Simulation summary

According to HISS, Au on Hf's site in monoclinic HfO2 (P21/c) (net spin 0 μB at charge -1 and 1 μB at charge -2) (remark: such values missed their lab check) has a vertical PL energy, conduction band electron captured by the defect at q = -1 of 1.09 eV and an E_abs for electron photoemission to the conduction band from q = -2 (vertical) of 4.14 eV.